DFT results

crystal, space group, case, theory, remark, result
oxygen vacancy near the SiO2/Si(111) interface, -, "interface 2, depth 3.8 Å into a-SiO2, 2 silicon neighbors", hybrid DFT (HSE06), one site in one model; this method missed its lab check, U_eff (q = +1) -1.85 eV
bcc W(110) / Si-terminated fluorite NiSi2(111) junction, -, "lower crystal first, 15:8 ratio of surface cells, max. strain 2%, 5° between close-packed directions of adjacent crystals", DFT (r2SCAN), an idealized interface, "interplanar distance across the W/NiSi2 interface (W lower, NiSi2 upper) 2.03 Å; shortest cross-interface W-Si distance, bottom W to top NiSi2 2.42 Å; shortest cross-interface W-Ni distance, bottom W to top NiSi2 2.48 Å"
TaF3 adsorbed on (10-11)-oriented ε-TaN terminated by nitrogen atoms, -, -, rev-vdW-DF2, -, ZPE change on adsorption 0.03 eV; net Bader charge of the adsorbate -0.03 e; adsorption-induced work function change at a coverage of one adsorbate per 1.12 nm² 0.63 eV; highest harmonic vibrational frequency of the adsorbate 629 1/cm
a-InGaZnO (In:Ga:Zn = 5:1:3), -, "O atom (bonded to 3 In and 1 Zn; 2.51 Å from the defect) at interstitial H (charge -1; as a hydroxyl; nearest metals In at 2.4 Å, In at 2.6 Å, In at 2.6 Å, Ga at 2.7 Å and In at 3.0 Å)", LAK on r2SCAN geometries, "such values missed their lab check; a learned potential made the glass; the structure isn't a minimum in HSE06; it may ionize in a larger cell; metals trap two of the electrons, and in HSE06 such forms are almost never as stable as charge +1", ¹⁷O QCC (C_Q) 2.89 MHz
gallium nitride, P6_3mc, (0001) ESF, HSE06 on r2SCAN geometries, -, "fault-induced potential step ΔV (electron potential energy), crossing towards the cation face -0.306 eV"
a-Si3N4 surface bearing 4.3 NH2 groups and 4.3 NH groups per nm², -, "C6H6 adsorbed, 1.16 nm² periodic slab model", r2SCAN+rVV10, one patch of a glass that a learned potential made; the slab has a lower form, "Δμz of the cell on adsorption, with z along the outward normal and positive meaning positive end outward -0.04 e Å; ZPVE contribution to the adsorption energy 0.02 eV; harmonic entropy change of adsorption, ΔS_ads(250 °C, 1 bar) -130 J/(mol K)"
an isolated pair of neutral Sc and Mn atoms, -, "lowest electronic state found, relative to the separate atoms", scalar-relativistic MP2, not checked against measurements, pair interaction energy at an interatomic distance of 0.6 Å 528.9 eV; pair interaction energy at an interatomic distance of 0.7 Å 282.7 eV; pair interaction energy at an interatomic distance of 0.8 Å 157.8 eV; pair interaction energy at an interatomic distance of 0.9 Å 90.83 eV; pair interaction energy at an interatomic distance of 1 Å 52.33 eV
an isolated pair of neutral Hg and Pb atoms, -, "lowest electronic state found, relative to the separate atoms", scalar-relativistic LDA, "not checked against measurements; lacks spin-orbit coupling, which matters here", pair interaction energy at an interatomic distance of 2 Å 4.322 eV; pair interaction energy at an interatomic distance of 2.2 Å 0.978 eV; pair interaction energy at an interatomic distance of 2.4 Å -0.350 eV; pair interaction energy at an interatomic distance of 2.6 Å -0.791 eV; pair interaction energy at an interatomic distance of 2.8 Å -0.849 eV
wurtzite AlN with Zn on 8.33% of the cation sites and Hf on 8.33% of the cation sites, -, "stress-free, one quasi-random Al40Zn4Hf4N48 cell, uniform polarization reversal through the layered hexagonal structure", r2SCAN+rVV10, this method missed its lab check; real films switch at far lower fields, "intrinsic switching field from the maximum slope of the energy path, forward 24.5 MV/cm; intrinsic switching field from the maximum slope of the energy path, backward 24.2 MV/cm"
gaseous Nb(O)Me2, -, name: dimethyloxoniobium, binary-encounter-Bethe (BEB) theory on Hartree-Fock orbitals with an ωB97M-V threshold, not checked against measurements; Hartree-Fock's electronic state may differ from DFT's, maximum total electron-impact ionization cross section 12.0 Å²; position of the maximum in the electron ionisation cross-section 76 eV
underdense amorphous InGaZnO4 of density 5.53 g/cm³, -, "96 O atoms, defect-free, melt-quenched sample 2", DFT (r2SCAN), such values missed their lab check; a learned potential made the glass, site-averaged absolute value of C_Q for ¹⁷O (all O sites) 3.72 MHz; average magnitude of C_Q(¹⁷O) for the 49 O atoms bonded to 3 metals 4.63 MHz; average magnitude of C_Q(¹⁷O) for the 47 O atoms bonded to 4 metals 2.77 MHz
"methylated amorphous SiO2 (a model of SiOCH), with 2.8 Si-CH3 and 1.4 OH per nm²", -, "reaction O-H* + Ru(EtCp)2 → O-Ru(EtCp)* + EtCpH (Ru(EtCp)2 = bis(ethylcyclopentadienyl)ruthenium) at a full inhibitor layer of HCOOH (bound by HCOOH + OH* → CHO2* + H2O; 1.4 per nm²), less one molecule per cell,, 1.45 nm² cell, gas at 10 Pa", transition-state theory on r2SCAN+rVV10, not checked against measurements; one patch of a glass that a learned potential made; the slab may have a lower form; with estimated vibrations, "lg(k_des/s⁻¹) for gaseous product desorption, T = 250 °C 6.5; log10 of the reactive uptake coefficient at 250 °C -23.9"
gaseous W(C2H4)(CO)4, -, name: tetracarbonyl(ethylene)tungsten, binary-encounter-Bethe (BEB) theory on Hartree-Fock orbitals with an ωB97M-V threshold, not checked against measurements; Hartree-Fock's electronic state may differ from DFT's, ionization rate constant Kiz for Maxwellian electrons at Te = 2 eV 9.7e-16 m³/s; ionization rate constant Kiz for Maxwellian electrons at Te = 3 eV 5.5e-15 m³/s; ionization rate constant Kiz for Maxwellian electrons at Te = 5 eV 2.9e-14 m³/s; ionization rate constant Kiz for Maxwellian electrons at Te = 10 eV 1.4e-13 m³/s
"wurtzite AlN with 8.33% In on the cation sublattice, the In atoms filling neighboring basal planes in turn", -, "zero stress, Al44In4N48 supercell, lowest-energy unconstrained polarization switching path found for 48 formula units", r2SCAN+rVV10, -, transition-state volume per cation 21.93 Å^3; c/a (TS) 1.621; computed band-gap energy (at the transition state) 3.55 eV
fluorinated rutile SnO2(110) slab with 9.3 surface F per nm², -, "reaction Sn* + F* + Hacac(g) → Sn(acac)* + HF(g) at a top Sn atom (originally bonded to 5 O and 1 F), in-plane supercell area: 1.29 nm2", r2SCAN+rVV10, not checked against measurements; sensitive to the slab's thickness, energy of reaction for ligand uptake 0.04 eV
gas-phase reaction Sb(NEt2)3 + NH3 → Sb(NH2)(NEt2)2 + HNEt2, -, -, ωB97M-V//PBE0-D3(BJ), not checked against measurements, ΔH_298K for the reaction 1.9 kJ mol⁻¹; ΔGr at 298 K and 1 bar -10 kJ mol⁻¹; ΔGr at 500 K and 1 bar -21 kJ mol⁻¹; ΔGr at 700 K and 1 bar -32 kJ mol⁻¹
the gas-phase dissociative ionization e⁻ + Hf(EtCp)(NMe2) → Hf(NMe2)⁺ + EtCp + 2 e⁻, -, -, r2SCAN-D4//ωB97X-D3(BJ), not checked against measurements, thermodynamic energy threshold E_thr at 0 K 9.98 eV
bare tungsten(110), -, "reaction Hf(NMe2)4 → Hf(NMe2)3* + NMe2* (Hf(NMe2)4 = tetrakis(dimethylamido)hafnium) at a full inhibitor layer of ethanol (bound by EtOH → C2H5O* + ½ H2; 6.7 per nm²), 1.48 nm² periodic slab model", r2SCAN+rVV10, "not checked against measurements; a product has no bond to the surface, and might desorb; the inhibitors move aside, over an unknown barrier", energy change of reaction from isolated reactants to adsorbed products 2.04 eV
isolated neutral He–Ru diatomic system, -, "lowest state identified, spin-unrestricted SCF", scalar-relativistic MP2, unlike r2SCAN's, net unpaired electron count at an internuclear distance of 0.125 Å 0.00; net unpaired electron count at an internuclear distance of 0.15 Å 0.00; net unpaired electron count at an internuclear distance of 0.25 Å 0.00
wurtzite AlN with La on 33.3% of the cation sites, -, "(0001) film at +3% biaxial strain, one quasi-random Al32La16N48 cell", DFT (r2SCAN), the same calculation in HSE06 missed its lab check, computed band-gap energy (counting any defect levels) 2.14 eV
dissociation of an isolated CHFI molecule into CHF and I⁻ upon capture of a free electron, -, -, PBE0-D3(BJ)//ωB97X-D3(BJ), not checked against measurements, thermodynamic energy threshold E_thr at 0 K -0.51 eV
otherwise H-terminated Si(001)-(2×1), -, "reaction SiHCl3(g) → SiHCl2* + Cl* (dissociative adsorption; SiHCl2 goes to the Ge atom and Cl to the Si atom) at the two atoms of one dimer (bare Si and bare Ge), 2.36 nm² simulation cell", r2SCAN+rVV10, -, ZPE(TS) − ZPE(adsorbed state) -0.01 eV; ΔE_ZPE of the TS with respect to the separated reactants 0.00 eV; ZPE contribution to the adsorption energy of the precursor state before reaction 0.01 eV; ZPE(product) − ZPE(separated reactants) 0.02 eV
the reaction BH2OC(CF3)(CHC(CF3)(O))* → BHOC(CF3)(CHC(CF3)(O))* + H* on Cu(111), -, -, r2SCAN+rVV10//rev-vdW-DF2, not checked against measurements, reaction energy for separately adsorbed reactants and products -0.01 eV
N-site Si substitutional in a freestanding hexagonal BN sheet, -, -, hybrid DFT (HSE06), "such sites, shapes and spins missed their lab check", "μ_spin, net, at charge -1 0.0 Bohr magnetons; nearest-neighbour Si–B distance in charge state -1 1.96 Å; net Bader charge of Si in the -1 charge state 1.30 e"